{"formula": "clean Cu(111) surface", "case": "reaction TiBr4 → TiBr3* + Br* at a full inhibitor layer of butanethiol (bound by BuSH → C4H9S* + ½ H2; 6.1 per nm²), in-plane cell area 1.48 nm²", "xc": "rev-vdW-DF2//r²SCAN+rVV10", "remark": "not checked against measurements; a product has no bond to the surface, and might desorb; includes a rearrangement of the surface; the inhibitors move aside, over an unknown barrier", "reaction energy (from the separated reactants to the adsorbed products) [eV]": -0.46}
{"formula": "a-Al2O3 slab with 7.2 surface OH per nm²", "case": "reaction [C7H5O2]* + MoCl5 → Cl* + [C7H5O2]MoCl4* at a full inhibitor layer of benzoic acid (bound by PhCOOH + OH* → C7H5O2* + H2O; 4.5 per nm²), 1.11 nm² periodic slab, gas held at 10 Pa", "xc": "transition-state theory on r²SCAN+rVV10", "remark": "not checked against measurements; from a constrained structure, not a true saddle; one patch of a glass that a learned potential made; the final products' energy is unknown; the slab has a lower form; with estimated vibrations", "log10 of the net rate per site in s⁻¹, ignoring competing reactions (250 °C)": -35.8, "log10 of the net rate per site in s⁻¹, ignoring competing reactions (400 °C)": -28.4, "log10 of the net rate per site in s⁻¹, ignoring competing reactions (550 °C)": -23.6}
{"formula": "clean Ru(0001) surface", "case": "reaction Ru(tmm)(CO)3 → Ru(tmm)(CO)2* + CO* (Ru(tmm)(CO)3 = tricarbonyl(trimethylenemethane)ruthenium) at a full inhibitor layer of (tert-butyl)(dimethylamino)dimethylsilane (bound by SiMe2(tBu)(NMe2) → SiC8H20N* + ½ H2; 1.9 per nm²), less one molecule per cell,, 1.57 nm² periodic slab, gas held at 10 Pa", "xc": "transition-state theory on optB88-vdW//r²SCAN+rVV10", "remark": "not checked against measurements; an unconfirmed saddle; with estimated vibrations", "log10 of the net rate per site in s⁻¹, ignoring competing reactions (150 °C)": 4.2, "log10 of the net rate per site in s⁻¹, ignoring competing reactions (250 °C)": 4.2, "log10 of the net rate per site in s⁻¹, ignoring competing reactions (350 °C)": 4.1}
{"formula": "bare W(110)", "case": "reaction HfCpCl3 → Hf(C5H5)Cl2* + Cl* (HfCpCl3 = trichloro(cyclopentadienyl)hafnium) at a full inhibitor layer of butanethiol (bound by BuSH → C4H9S* + ½ H2; 6.1 per nm²), less one molecule per cell,, 1.48 nm² cell", "xc": "r²SCAN+rVV10", "remark": "not checked against measurements; from a constrained structure, not a true saddle; the inhibitors move aside, over an unknown barrier; the reference layer relaxed to a lower form; the top may be a constrained point on the way into the layer", "transition-state energy (relative to the separated reactants) [eV]": 1.32}
{"formula": "Si(100)-(2×1), with one H on each dimer atom, carrying the product of Si-H* + Ru(tmm)(CO)3 → Si-Ru(CO)3(tmm·H)*", "case": "reaction Ru(CO)3(tmm·H)* + H2 → Ru(CO)2(tmm·H)(H2)* + CO, in-plane cell area 1.18 nm²", "xc": "rev-vdW-DF2//r²SCAN+rVV10", "remark": "not checked against measurements; the precursor's own reaction is doubtful", "reaction energy (from the separated reactants to the separated products) [eV]": 1.13}
{"formula": "hydroxylated monoclinic HfO2(-111) surface with 2.3 terminal and 2.3 bridging OH groups per nm²", "case": "reaction [C4H9S]* + MoO2Cl2 → Cl* + [C4H9S]MoO2Cl at a full inhibitor layer of butanethiol (bound by BuSH + OH* → C4H9S* + H2O; 3.8 per nm²), 1.31 nm² periodic slab, gas held at 10 Pa", "xc": "transition-state theory on r²SCAN+rVV10", "remark": "not checked against measurements; a higher saddle may lie on the way; in the adsorbed product the ligand only bridges to the surface; no saddle was found; the products lie above the transition state; with estimated vibrations", "log10 of the net rate per site in s⁻¹, ignoring competing reactions (250 °C)": 2.1, "log10 of the net rate per site in s⁻¹, ignoring competing reactions (400 °C)": 2.9, "log10 of the net rate per site in s⁻¹, ignoring competing reactions (550 °C)": 3.3}
{"formula": "bare Mo(110)", "case": "inhibitor layer of (dimethylamino)dimethyl(3,3,3-trifluoropropyl)silane (bound by SiMe2(C2H4CF3)(NMe2) → SiC7H15NF3* + ½ H2), 1.54 nm² cell, 0.7 molecules per nm²", "xc": "r²SCAN+rVV10", "work function [eV]": 3.93}
{"formula": "β-Si3N4(0001) with 6.0 OH and 6.0 NH per nm², carrying the product of O-H* + Mo(PhEt)2 → O-Mo(PhEt)(PhEt·H)*", "case": "reaction Mo(PhEt)(PhEt·H)* + H2 → MoH(PhEt)* + PhEt·H2, in-plane cell area 1.50 nm²", "xc": "rev-vdW-DF2//r²SCAN+rVV10", "remark": "not checked against measurements; a higher saddle may lie on the way; a lower path may exist; the reference surface relaxed to a lower form; the slab has a lower form; the surface rearranged as it relaxed", "activation barrier (from the adsorbed state) [eV]": 1.11, "transition-state energy (relative to the separated reactants) [eV]": 1.03}
{"formula": "TiN(111), with a full layer of O in the places of the next N, and H on one O in three, carrying the product of O-H* + CoCp(CO)2 → O-Co(CO)2* + CpH", "case": "reaction Co(CO)2* + H2 → CoH(CO)2* + H* (with that H on an atom that held the fragment), 0.93 nm² periodic slab, gas held at 10 Pa", "xc": "transition-state theory on optB88-vdW//r²SCAN+rVV10", "remark": "not checked against measurements; includes a rearrangement of the surface; the precursor's own reaction is doubtful; the product can fall back, so it assumes a further step that takes 1 s; with estimated vibrations", "log10 of the net rate per site in s⁻¹, ignoring competing reactions (150 °C)": -17.3, "log10 of the net rate per site in s⁻¹, ignoring competing reactions (250 °C)": -16.2, "log10 of the net rate per site in s⁻¹, ignoring competing reactions (350 °C)": -15.4, "log10 of the net rate per site in s⁻¹, ignoring competing reactions (450 °C)": -14.9}
{"formula": "amorphous MoO3, OH coverage 4.1 nm⁻² (native MoOx model)", "case": "reaction O-H* + Ru(tmm)(CO)3 → O-Ru(CO)3(tmm·H)* (Ru(tmm)(CO)3 = tricarbonyl(trimethylenemethane)ruthenium) at a full inhibitor layer of pyridine (bound by pyridine → C5H4N* + H*; 2.0 per nm²), in-plane cell area 1.46 nm²", "xc": "HSE06-D3(BJ)//r²SCAN+rVV10", "remark": "not checked against measurements; a structure isn't fully relaxed; from a constrained structure, not a true saddle; one patch of a glass that a learned potential made", "transition-state energy (relative to the separated reactants) [eV]": 0.35, "activation barrier (from the adsorbed state) [eV]": 1.30, "shift of the transition-state energy by the inhibitor (inhibited less uninhibited surface, each at its best site) [eV]": 0.36}
{"formula": "α-cristobalite SiO2(101) with 4.9 Q³ silanols per nm²", "case": "reaction O-[C3H9Si]* + MoCl5 → O-MoCl4* + [C3H9Si]Cl at a full inhibitor layer of (dimethylamino)trimethylsilane (bound by SiMe3(NMe2) + H* → SiC3H9* + C2H7N; 2.5 per nm²), in-plane cell area 1.63 nm²", "xc": "r²SCAN+rVV10", "reacting Si-Cl distance at the transition state [Å]": 2.75, "reacting Mo-O distance at the transition state [Å]": 2.07, "reacting Si-O distance at the transition state [Å]": 2.33, "reacting Mo-Cl distance at the transition state [Å]": 2.36}
{"formula": "bare Pt(111)", "case": "reaction [C4H7O]* + MoCl5 → Cl* + [C4H7O]MoCl4* at a full inhibitor layer of butanal (bound by butanal → C4H7O* + ½ H2; 5.4 per nm²), 1.67 nm² cell, gas at 10 Pa", "xc": "transition-state theory on rev-vdW-DF2//r²SCAN+rVV10", "remark": "not checked against measurements; an unconfirmed saddle; the adsorbed precursor is ionized, so this holds only at about one per cell; the product can fall back, so it assumes a further step that takes 1 s; the reference layer relaxed to a lower form; with estimated vibrations", "log10 of the net rate per site in s⁻¹, ignoring competing reactions (250 °C)": -25.1, "log10 of the net rate per site in s⁻¹, ignoring competing reactions (400 °C)": -22.6, "log10 of the net rate per site in s⁻¹, ignoring competing reactions (550 °C)": -20.9}
{"formula": "a-InGaZnO4 slab with 6.9 surface OH per nm²", "case": "bis(ethylcyclopentadienyl)ruthenium adsorbed on a full inhibitor layer of aniline (bound by aniline + OH* → C6H6N* + H2O; 4.3 per nm²), in-plane cell area 1.16 nm²", "xc": "transition-state theory on HSE06-D3(BJ)//r²SCAN+rVV10", "remark": "not checked against measurements; one patch of a glass that a learned potential made; the slab has a lower form; with estimated vibrations", "Arrhenius activation energy of molecular desorption (250 °C) [eV]": 0.70, "log10 of the rate constant of molecular desorption in s⁻¹ (150 °C)": 9.8, "log10 of the rate constant of molecular desorption in s⁻¹ (250 °C)": 11.5, "log10 of the rate constant of molecular desorption in s⁻¹ (350 °C)": 12.5}
{"formula": "OH-covered wurtzite CoO(0001) (5.7 bridging OH/nm²) as a model for the native oxide on Co", "case": "MoO2Cl2 adsorbed on a full inhibitor layer of aniline (bound by aniline + OH* → C6H6N* + H2O; 3.6 per nm²), 1.40 nm² periodic slab, gas held at 10 Pa", "xc": "transition-state theory on HSE06-D3(BJ)//r²SCAN+rVV10", "remark": "not checked against measurements; with estimated vibrations", "log10 of the equilibrium fractional coverage by the intact molecule, ignoring reactions (400 °C)": -0.1}
{"formula": "θ-TaN(0001) slab with a complete layer of NH sitting where the next N atoms would be", "case": "reaction N-H* + MoO2Cl2 → N-MoO2Cl* + HCl, in-plane cell area 0.89 nm²", "xc": "optB88-vdW//r²SCAN+rVV10", "remark": "not checked against measurements; a structure isn't fully relaxed; its electronic state is in doubt", "reaction energy (from the separated reactants to the adsorbed products) [eV]": -1.26, "reaction energy (from the separated reactants to the separated products) [eV]": -0.91, "desorption energy of the gaseous product [eV]": 0.35}
{"formula": "OH-terminated wurtzite ZnO(0001) with a bridging hydroxyl density of 5.6 nm⁻²", "case": "reaction O-H* + HfCl4 → O-HfCl3* + HCl at a full inhibitor layer of (dimethylamino)trimethylsilane (bound by SiMe3(NMe2) + H* → SiC3H9* + C2H7N; 2.8 per nm²), less one molecule per cell,, 1.44 nm² periodic slab, gas held at 10 Pa", "xc": "transition-state theory on r²SCAN+rVV10", "remark": "not checked against measurements; from a constrained structure, not a true saddle; the polar slab has an unscreened field; the products lie above the transition state; with estimated vibrations", "Arrhenius activation energy of the reaction from the adsorbed state (250 °C) [eV]": 0.88, "log10 of the prefactor of the reaction from the adsorbed state in s⁻¹ (250 °C)": 13.1, "log10 of the rate constant of the reaction from the adsorbed state in s⁻¹ (250 °C)": 4.7, "log10 of the reaction probability per collision (250 °C)": 0.0}
{"formula": "Ru(0001) surface covered by disordered RuO2 with 3.8 OH/nm² (Ru native-oxide model)", "case": "reaction O-H* + Ru(EtCp)2 → O-Ru(EtCp)* + EtCpH (Ru(EtCp)2 = bis(ethylcyclopentadienyl)ruthenium) at a full inhibitor layer of aniline (bound by aniline + OH* → C6H6N* + H2O; 3.8 per nm²), less one molecule per cell,, 1.57 nm² periodic slab, gas held at 10 Pa", "xc": "transition-state theory on optB88-vdW//r²SCAN+rVV10", "remark": "not checked against measurements; its electronic state is in doubt; one patch of a glass that a learned potential made; with estimated vibrations", "log10 of the rate constant of the reaction from the adsorbed state in s⁻¹ (250 °C)": -8.5}
{"formula": "Cu2O(100) with 5.6 bridging OH per nm² (a model of copper's native oxide), carrying the product of O-H* + RuCpEt(CO)2 → O-RuEt(CO)2* + CpH", "case": "reaction RuEt(CO)2* + H2 → RuH(CO)2* + C2H6, in-plane cell area 1.43 nm²", "xc": "r²SCAN+rVV10", "remark": "the precursor's own reaction is doubtful", "Bader charge of the reacting Ru atom at the transition state [e]": 0.89, "Bader charge of the reacting C atom at the transition state [e]": -0.14}
{"formula": "pair of bare Cu(111) and, as its reference, amorphous SiO2 with 4.1 OH/nm²", "case": "initial uptake of Si(NCO)4 with no inhibitor, precursor pressure of 10 Pa", "xc": "transition-state theory on optB88-vdW//r²SCAN+rVV10 (no better than guessing on published processes)", "remark": "r2SCAN+rVV10 missed its lab check on sticking probabilities; first steps on ideal surfaces, not a film's selectivity; one patch of a glass that a learned potential made; the reference surface relaxed to a lower form; the slab has a lower form; this approach missed its lab check on selectivity; uptake on Cu(111) may be too high", "log10 of the uptake rate on Cu(111) over that on SiO2 (150 °C)": -3.2}
{"formula": "hydroxylated hexagonal La2O3(0001), with 10.0 OH per nm²", "case": "reaction Ru(tmm)(CO)3 → RuC7H6O3* (in which the surface's O-H bond parts; Ru(tmm)(CO)3 = tricarbonyl(trimethylenemethane)ruthenium) at a full inhibitor layer of aniline (bound by aniline + OH* → C6H6N* + H2O; 3.3 per nm²), 1.20 nm² cell, gas at 10 Pa", "xc": "transition-state theory on rev-vdW-DF2//r²SCAN+rVV10", "remark": "not checked against measurements; the inhibitors move aside, over an unknown barrier; the slab has a lower form; the surface has many forms, and lower ones may exist; with estimated vibrations", "Arrhenius activation energy of the reaction from the adsorbed state (250 °C) [eV]": 1.87, "log10 of the rate constant of the reaction from the adsorbed state in s⁻¹ (250 °C)": -5.7, "log10 of the reaction probability per collision (250 °C)": -18.3}